DFT results

MoSi2 (space group I4/mmm), cleavage through a sheet of interstitial B in the (001) plane, C11b structure, 2.44 B per nm² or 1 per 4 primitive cells of the plane, neutral cell, cut between atomic planes 1.33 Å apart, with Si outermost on both sides, with B on the relaxed surface after cleaving
functional: r2SCAN
E_vac − E_F (of the face with B): 4.67 eV

ScN (space group Fm-3m), (211) facet, 15.6 Å thick slab, relaxed (1×1) surface cell, cleaved between planes 0.92 Å apart, both surfaces terminated by Sc and N
functional: r2SCAN
remark: may depend on the slab's thickness
E_vac − E_F: 2.07 eV

NiGe (space group Pnma), (001) surface, MnP-type structure, axes b < a < c, 17.4 Å slab, cut between atomic planes 1.00 Å apart, with Ge outermost on both sides, reconstructed in a cell of 5.31 × 6.91 Å
functional: r2SCAN
E_vac − E_F: 4.53 eV

Co (space group P63/mmc), (40-43) facet, vicinal, unreconstructed, terrace plane: (10-11), terrace termination: short d_12, edge termination: lowest PBEsol energy, min. CN: 8 (Co)
functional: PBEsol
remark: not checked against measurements
E_vac − E_F: 4.93 eV
experimental value: Co (hcp, P63/mmc): work function = 5 eV

TiN (space group Fm-3m), (153) surface, unreconstructed, vicinal to Ti-ended (111), second lowest-energy edge termination in PBEsol at midway chemical potentials, whose least coordinated atom is Ti with 2 neighbours, stoichiometric
functional: LDA on rescaled PBEsol geometries
remark: not checked against measurements
E_vac − E_F: 3.55 eV
experimental value: TiN (Fm-3m): work function = 4.7 eV

Pt (space group Fm-3m), (243) facet, vicinal to (111), no surface reconstruction
functional: LDA on rescaled PBEsol geometries
remark: not checked against measurements
E_vac − E_F: 5.88 eV
experimental value: Pt (Fm-3m): work function = 5.7 eV (approximate mid-value of reported values)

Ti (space group P63/mmc), triangular 6-atom Ti island on the (0001) surface, unreconstructed, one layer high on the crystal's own sites, 6×6 cell, bounded by B steps (triangular microfacets)
functional: PBEsol
E_vac − E_F: 3.90 eV

Ni (space group Fm-3m), (354) facet, vicinal to (111), no surface reconstruction
functional: LDA on rescaled PBEsol geometries
remark: not checked against measurements
E_vac − E_F: 5.23 eV
experimental value: Ni (Fm-3m): work function = 5 eV (approximate value, photoelectric)